Simulation summary

[rev-vdW-DF2] CH₂CHCCH₂ adsorbed on the Ir (111) facet: total net Bader charge summed over the adsorbate atoms = -0.29 e, change in work function due to adsorption of one adsorbate per 1.03 nm² = -0.72 eV, upper end of the adsorbate's harmonic vibrational spectrum = 3038 cm⁻¹
[harmonic transition-state theory on r2SCAN+rVV10//rev-vdW-DF2] surface dissociation step Co(CH₂CHCH₂)* + * → Co(CH₂CHCH)* + H* on Al/Co-terminated CoAl(110) (remark: the same calculation in rev-vdW-DF2 missed its lab check on barriers; the energy of spin polarization is rev-vdW-DF2's; the program warned about an electronic state; may be too high, as its change with spin is borrowed; the slab's lower magnetic state isn't used): log10(kf/s⁻¹) at 200 °C = 9.8, log10(kf/s⁻¹) at 300 °C = 10.3, log10(kf/s⁻¹) at 400 °C = 10.6
[HSE06 + transition-state theory with r2SCAN prefactors] vacant O site in low-density amorphous InGaZnO₄ (mass density 4.75 g/cm³), 168-atom cell, configuration 2 (remark: a learned potential made the glass; not checked against measurements; the highest saddle's energy is only estimated): log₁₀ Dq (cm² s⁻¹), q = +2, at 100 °C = -24.6, log₁₀ Dq (cm² s⁻¹), q = +2, at 200 °C = -19.5, log₁₀ Dq (cm² s⁻¹), q = +2, at 300 °C = -16.3, log₁₀ Dq (cm² s⁻¹), q = +2, at 400 °C = -14.0
[HSE06 (partly with r2SCAN force constants) + T-matrix] c-BN, O in an interstitial position, uncharged (remark: not checked against measurements; from a small supercell, whose images affect the defect strongly): resonant frequency of phonon–defect scattering = 8.0 THz
[HSE06 (partly with r2SCAN force constants) + T-matrix and Boltzmann transport] diamond-cubic Ge (#227), Ga substitutional, defects of charge -1 at 1 × 10²⁰ cm⁻³, no scattering by free electrons or holes (remark: the same calculation in r2SCAN missed its lab check on dopants that give free carriers): average phonon-defect scattering rate at 0.5 THz due to force-constant changes only = 0.0031 ns⁻¹, average phonon-defect scattering rate at 1 THz due to force-constant changes only = 0.053 ns⁻¹, average phonon-defect scattering rate at 1.5 THz due to force-constant changes only = 0.37 ns⁻¹, average phonon-defect scattering rate at 2 THz due to force-constant changes only = 5.6 ns⁻¹, average phonon-defect scattering rate at 3 THz due to force-constant changes only = 9.2 ns⁻¹, average phonon-defect scattering rate at 4 THz due to force-constant changes only = 3.6 ns⁻¹
[rev-vdW-DF2] BO on Si-terminated Mo₃Si(110) (remark: this method missed its lab check): formation energy relative to BH₃(g), H₂O(g) and H₂(g) = -1.91 eV
[scalar-relativistic r2SCAN] single gas-phase pair of neutral Ar and Re atoms, lowest-energy electronic solution found, classical scattering integral over the repulsive part of the pair potential, Re impact on Ar at rest, energy as E_lab (remark: not checked against measurements): nuclear stopping cross-section Sn(E) at E = 566 eV = 698 eV Å², nuclear stopping cross-section Sn(E) at E = 1698 eV = 1300 eV Å², nuclear stopping cross-section Sn(E) at E = 5661 eV = 2340 eV Å², nuclear stopping cross-section Sn(E) at E = 16984 eV = 3620 eV Å²
[ωB97M-V without VV10//ωB97X-D3(BJ)] gaseous Ir(MeCp)(CO), name: carbonyl(methylcyclopentadienyl)iridium (remark: a ground state's spin is unsure): net dipole moment = 3.27 D
[r2SCAN+rVV10] amorphous Al₂O₃ surface with an F coverage of 7.2 nm⁻², ligand transfer F* + HCl → Cl* + HF, which hands Cl to a top Al atom (originally bonded to 2 O and 2 F), simulation cell with a 1.11 nm² cross-section parallel to the surface (remark: one patch of a glass that a learned potential made; the surface is metastable, as it has a lower form): ZPE correction to Ea (from the adsorbed state) = -0.05 eV, ZPE correction to the transition-state energy (vs. separated reactants) = 0.01 eV, zero-point energy change upon adsorption prior to reaction = 0.06 eV, ZPE correction to the reaction energy (separated reactants → separated products) = 0.04 eV
[HSE06+rVV10 on r2SCAN+rVV10 geometries] one Cr atom on free-standing monolayer 1H-WS2 with two neighbouring empty S columns, where it lands, in a periodic sheet of 77 atoms: highest occupied molecular orbital (HOMO) energy with respect to the vacuum on the atom's side of the sheet = -5.71 eV, absolute LUMO level on the vacuum scale, atom side = -4.46 eV
[transition-state theory on ωB97M-V//r2SCAN+rVV10] amorphous SiO₂ with 4.1×10¹⁴ OH/cm², reaction O-H* + MoCp2H2 → O-MoH(C5H5)2* + H2 (MoCp2H2 = bis(cyclopentadienyl)dihydridomolybdenum) at a full inhibitor layer of bis(dimethylamino)dimethylsilane (bound by SiMe2(NMe2)2 + H* → SiC4H12N* + C2H7N; 2.1 per nm²), less one molecule per cell,, 1.45 nm² supercell, gas pressure 10 Pa (remark: not checked against measurements; one patch of a glass that a learned potential made; the reference layer relaxed to a lower form; the slab has a lower form; with estimated vibrations): Ea for desorption of the gaseous product (Arrhenius, 250 °C) = 0.00 eV, lg(k_des/s⁻¹) for gaseous product desorption, T = 250 °C = 12.3
[PBEsol ΔSCF on r2SCAN+rVV10 geometries] bare Ru(0001), surface Ru atom (bonded to 9 Ru, and to Cl of the adsorbate; level with the adsorbate-free surface's top heavy atom; one of 4 alike) beside intact adsorbed MoCl5, coverage 0.99 per nm² (remark: its lab check passed, but had no case like this): binding energy Eb of the ruthenium 3d5/2 level with respect to the Fermi energy after calibration to one experimental line = 279.71 eV, binding energy offset of the ruthenium 3d5/2 photoemission peak from the substrate's own peak = -0.28 eV
[rev-vdW-DF2] Mo(111): cyclo[C(CC)CHCH(O)CHCHCH]* → cyclo[C(CC)CCH(O)CHCHCH]* + H*: C-H bond length in the transition state (breaking bond) = 1.71 Å, transition-state imaginary-mode wavenumber with immobile slab atoms, sign dropped = 815 cm⁻¹, net adsorbate charge at the transition state from Bader analysis = -2.81 e, zero-point energy contribution to the forward activation barrier = -0.12 eV
[r2SCAN+rVV10//rev-vdW-DF2] CH3CH2NHCH3 adsorbed on Ni-terminated δ-Ni2Si(100) (axes b < a < c) (remark: the same calculation in rev-vdW-DF2 missed its lab check): binding energy to the surface (negative if bound) = -1.76 eV, formation energy relative to CH₄(g), NH₃(g) and H₂(g) = 0.97 eV
[scalar-relativistic PBE0] single gas-phase pair of neutral Cd and Bi atoms, lowest electronic state found, relative to the separated-atom limit (remark: not checked against measurements): interaction potential at an internuclear distance of 0.4 Å = 8712.9 eV, interaction potential at an internuclear distance of 0.45 Å = 6109.3 eV, interaction potential at an internuclear distance of 0.5 Å = 4435.6 eV, interaction potential at an internuclear distance of 0.6 Å = 2505.8 eV, interaction potential at an internuclear distance of 0.7 Å = 1457.3 eV, interaction potential at an internuclear distance of 0.8 Å = 873.3 eV
[r²SCAN] amorphous 3:1:1 indium-gallium-zinc oxide, Zn atom (bonded to 4 O; 3.78 Å from the defect) at an O vacancy holding two H (charge +2; as one H on metal and a hydroxyl; the missing O was bonded to 3 In and 1 Ga; nearest metals Ga at 1.7 Å, In at 2.3 Å, In at 2.6 Å, In at 2.9 Å and In at 3.3 Å) (remark: such values missed their lab check; a learned potential made the glass): ⁶⁷Zn quadrupolar coupling constant C_Q = -29.8 MHz, ηQ = 0.69